Computed values

Crystal, Symmetry, System, Method, Strain energy [meV atom⁻¹], Mean in-plane stress (negative in compression) [GPa]
orthorhombic aluminum orthoniobate, Cmmm, under biaxial strain of +1% in the (100) plane, DFT (PBEsol), 3.573, 5.604